{"formula": "ThMg₂Si₂", "sg": "P3̄m1", "xc": "r²SCAN", "modulus of rigidity [GPa]": 53, "E [GPa]": 127}
{"formula": "Ti4GeC2", "sg": "Cmcm", "xc": "r²SCAN", "modulus of rigidity [GPa]": 118, "E [GPa]": 292}
{"formula": "MoCoP", "sg": "Pnma", "xc": "r²SCAN", "modulus of rigidity [GPa]": 131, "E [GPa]": 339}
{"formula": "Nb₂Be₁₇", "sg": "R3̄m", "xc": "r²SCAN", "modulus of rigidity [GPa]": 162, "E [GPa]": 354, "lab value": "shear modulus = 143 GPa (hR19), Young's modulus = 320 GPa (hR19)"}